compound	space group	case	theory	remark	result
triclinic Sc$_{2}$HgSeTe$_{3}$	P1, no. 1	-	DFT-PBEsol	-	Θ$_{D}$ (elastic) 115.8 K
CsSnFBr2	P21/m	at 6 GPa	PBEsol+D3(BJ)	-	frequency of the lowest Γ-point optical mode (negative values denote imaginary frequencies) 48.48 1/cm
orthorhombic AgHS	Aem2, no. 39	+0.75% equibiaxial strain in (100)	rVV10	-	frequency of the lowest Γ-point optical mode (negative values denote imaginary frequencies) 46.38 1/cm
SiSe2	I-42d	on the lattice of SiS2	OFR2	-	calculated min. direct gap 1.579 eV
rhombohedral SnCu$_{2}$Ba	R$\bar{3}$m, no. 166	same cell size and shape as BaAu$_{2}$Sn	hybrid DFT (HSE06)	-	calculated E$_{gap}$ 0.00 eV
triclinic VN$_{2}$F$_{4}$	P$\bar{1}$, no. 2	-	r2SCAN+D3(BJ)	-	frequency of the lowest Γ-point optical mode (negative values denote imaginary frequencies) 26.75 1/cm
trigonal Al$_{3}$RhIrMo$_{3}$	P3m1, no. 156	-	DFT (r2SCAN)	-	mass per unit volume 8.816 g/cm³; average nearest-neighbour interatomic distance 2.550 Å; cell parameter a 4.266 Å; unit-cell parameter c 7.934 Å; mean Rh-site bond distance (CN = 8) 2.600 Å
monoclinic Hf$_{2}$Mg$_{2}$AsP$_{3}$	Pm, no. 6	under 3 GPa pressure	r2SCAN+D3(BJ)	-	average volume per atom 18.3 Å3/atom
orthorhombic RuNiSrSiGe	C222$_{1}$, no. 20	-	PET-OMat-S (machine-learned potential)	-	B$_{0}$ 78 GPa
CuNiP	F-43m	-	DFT-PBEsol	-	average volume per atom 12.3 Å3/atom
orthorhombic Pt$_{6}$Fe$_{2}$MnMg$_{3}$	Cmmm, no. 65	-	BEEF-vdW	not the ground state	average volume per atom 15.4 Å3/atom
monoclinic In$_{2}$CuAg$_{3}$	Pm, no. 6	under +2.25% shear between [001] and [010]	DFT-PBEsol	-	near-Fermi-level density of states (DOS, window half-width ≈ 0.2 eV) 0.266 states/eV per atom; E$_{strained}$ − E$_{unstrained}$ 1.104 meV per atom; tangential stress 0.801 GPa
monoclinic AsSeI	P2$_{1}$/m, no. 11	-	rVV10	doubtful	hole effective mass (harmonic mean over directions) 0.734 m_0
tetragonal Al$_{3}$CuFe$_{2}$	P4/mmm, no. 123	+1.5% strain applied along the [110] axis	DFT (LDA)	-	near-Fermi-level density of states (DOS, window half-width ≈ 0.2 eV) 0.816 states/eV per atom; spin polarization P close to the Fermi level -20.89 %; maximum spin magnetic moment on a single atom 0.152 μ_B
monoclinic ZnGePAs	Cc, no. 9	-	PET-OMat-S (machine-learned potential)	-	isotropic shear modulus μ (Hill approximation) 42.25 GPa; modulus of elasticity (Hill average) 104.2 GPa; Poisson's ratio ν$_{H}$ in the Hill approximation 0.234; polycrystalline longitudinal elastic wave velocity v$_{l}$ 5.131 km/s; transverse wave speed c$_{T}$ in a polycrystalline solid 3.025 km/s; Θ$_{D}$ (elastic) 356.5 K
Na2YCuI5Br	P1	-	DFT-PBEsol	-	average volume per atom 35.5 Å3/atom